{"compound": "SrIrGe2", "space_group": "R-3m, #166", "method": "DFT-LDA", "density of states within about 0.2 eV of the Fermi energy [states/eV per atom]": 0.560, "average Fermi velocity [10⁵ m/s]": 4.235, "GH [GPa]": 33.29, "Young's modulus (Voigt–Reuss–Hill average) [GPa]": 89.10, "elastic stiffness coefficient c11 [GPa]": 183.9, "elastic stiffness coefficient c12 [GPa]": 99.45}
{"compound": "AuAsTe4", "space_group": "C2/m", "method": "HSE06 hybrid DFT", "density of states within about 0.2 eV of the Fermi energy [states/eV per atom]": 0.468}
{"compound": "InGa2Zn", "space_group": "R-3m, #166", "method": "BLYP", "density of states within about 0.2 eV of the Fermi energy [states/eV per atom]": 0.372, "average Fermi velocity [10⁵ m/s]": 12.88}
{"compound": "RbZnBi", "space_group": "P-6m2, #187", "method": "DFT (PBEsol)", "density of states within about 0.2 eV of the Fermi energy [states/eV per atom]": 0.059, "GH [GPa]": 14.25, "Young's modulus (Voigt–Reuss–Hill average) [GPa]": 35.50, "elastic stiffness coefficient c11 [GPa]": 64.58, "elastic stiffness coefficient c12 [GPa]": 25.95, "elastic stiffness coefficient c13 [GPa]": 5.08}
{"compound": "Sc3ZnAl2", "space_group": "P4/mmm, #123", "system": "+3% biaxial strain in the (110) plane", "method": "HSE06 hybrid DFT", "density of states within about 0.2 eV of the Fermi energy [states/eV per atom]": 0.419, "total energy per atom referenced to zero strain [meV atom⁻¹]": 19.40, "average in-plane stress (tensile positive) [GPa]": 5.126}
{"compound": "YAgZnAl2", "space_group": "I4mm, #107", "method": "DFT-LDA", "density of states within about 0.2 eV of the Fermi energy [states/eV per atom]": 0.415}
{"compound": "CaYCu2Ge2", "space_group": "P-3m1", "method": "DFT (PBEsol)", "density of states within about 0.2 eV of the Fermi energy [states/eV per atom]": 0.569, "GH [GPa]": 46.77, "Young's modulus (Voigt–Reuss–Hill average) [GPa]": 116.1, "elastic stiffness coefficient c11 [GPa]": 175.8, "elastic stiffness coefficient c12 [GPa]": 42.26, "elastic stiffness coefficient c13 [GPa]": 54.26}
{"compound": "BaScCu2Si2", "space_group": "P-3m1", "method": "r2SCAN meta-GGA", "density of states within about 0.2 eV of the Fermi energy [states/eV per atom]": 0.365, "Drude plasma energy ħω_p averaged over directions [eV]": 3.245, "ħω_p,ab [eV]": 3.582, "Drude plasma energy ħω_p along the c axis [eV]": 2.435, "mean ρ0 × λ over crystal directions [10⁻¹⁶ Ω m²]": 24.79, "in-plane ρ0 × λ (⊥ c) [10⁻¹⁶ Ω m²]": 21.51}
{"compound": "Cu2In3", "space_group": "P-3m1, #164", "method": "HSE06 hybrid DFT", "density of states within about 0.2 eV of the Fermi energy [states/eV per atom]": 0.339}
{"compound": "beta-Ti3Au", "space_group": "Pm-3n, #223", "method": "DFT-LDA", "density of states within about 0.2 eV of the Fermi energy [states/eV per atom]": 0.933}
{"compound": "PtCu", "space_group": "Cmcm, #63", "method": "mBEEF", "density of states within about 0.2 eV of the Fermi energy [states/eV per atom]": 0.793, "average Fermi velocity [10⁵ m/s]": 3.552}
{"compound": "Ti2TaCd", "space_group": "Fm-3m, #225", "method": "DFT (PBEsol)", "density of states within about 0.2 eV of the Fermi energy [states/eV per atom]": 1.148, "average Fermi velocity [10⁵ m/s]": 2.645, "GH [GPa]": 37.15, "Young's modulus (Voigt–Reuss–Hill average) [GPa]": 102.1, "elastic stiffness coefficient c11 [GPa]": 164.7, "elastic stiffness coefficient c12 [GPa]": 121.6}